Calculated properties

We ran rMS-RPBEl on Al2GaMg2 (P2/m, no. 10) (remark: doubtful: it includes the strain energy of another functional's geometry) and found that its ΔHf is -0.02 eV per atom.

We ran r2SCAN+rVV10 on Sn substituting for Mg (11-fold site) in Mg4Ag2Cu (R-3m) (1 in 16) and found that its energy of substitution is -0.23 eV.

We ran HSEsol on a (110)-cut slab of CuLa3O6 (approximately 10 Å thick, indexed in the ordered unit cell, with S on the outermost O sites) and found that its conduction band minimum below the vacuum level is 5.02 eV.

When the S_{Se} defect (next to 1 Pd and 3 Rh) in PdRh5Se8 (F222, no. 22) (1 of 16 replaced) is calculated with DFT (PBEsol), the energy of substitution is -0.18 eV.

We ran DFT (r2SCAN) on the Ga_{Ge} defect in TaYGe (P4/nmm, no. 129) (1 of 8 replaced) and found that its unit cell dimension a is 4.036 angstrom, its lattice constant c is 7.798 angstrom, its mean dopant-site bond length (CN = 9) is 2.909 angstrom and its ΔV/V (per-atom volumes) is 0.436 %.

When VKCs2Cl6 (Fm-3m, no. 225) is calculated with OFR2 (remark: doubtful: the average over energy may be far from the value at the Fermi level itself, and can even change the other way), the near-Fermi-level density of states (DOS, window half-width ≈ 0.4 eV) is 0.414 states/eV per atom.

When the P_{Se} defect (6-fold site) in Ge2Se3 (R-3m, no. 166) (1 of 21 replaced) is calculated with DFT (PBEsol) (remark: doubtful: it includes the strain energy of another functional's geometry), the energy of substitution is 0.53 eV.

When a neutral Se vacancy (site 4 of 4) in HfPt4S2Se8 (P-3m1) (45-atom cell, from the pure elements) is calculated with r2SCAN+D3(BJ), the energy of formation is 2.01 eV.

When a (0001)-cut slab of Sn4AuPt2 (thickness t ≈ 9 Å (ordered-cell indices)) is calculated with DFT (r2SCAN), the vacuum work function is 4.07 eV.

We ran TASK on the RhThSb (110) surface (F-43m, no. 216) (4.7 Å thick) and found that its valence band maximum below the vacuum level is 3.08 eV.

When the SnCu8 (110) surface (I4/mmm, no. 139) (11.0 Å thick) is calculated with DFT (r2SCAN), the vacuum work function is 4.52 eV.

We ran DFT (r2SCAN) on Ta4Al5 (I4/mmm) and found that its average volume per atom is 16.3 Å^3/atom.

We ran SOGGA on the Cd_{Sb} defect (5-fold site) in Ni4PtLa2Sb3 (C222, no. 21) (1 of 9 replaced) (remark: doubtful: it includes the strain energy of another functional's geometry) and found that its energy of substitution is 1.98 eV.

When InPd6YGd (P3m1, no. 156) is calculated with MACE-MPA-0 (machine-learned potential), the bulk modulus B0 is 99 GPa.

We ran r2SCAN+rVV10 on the Al2Pt4LaMg (11-20) surface (R-3m, no. 166) (8.6 Å thick) and found that its surface energy is 1.63 J m⁻².

We ran hybrid DFT (HSE06) on the VBaF6 (11-20) surface (R-3m, no. 166) (11.1 Å thick) and found that its maximum local spin moment is 0.827 μ_B.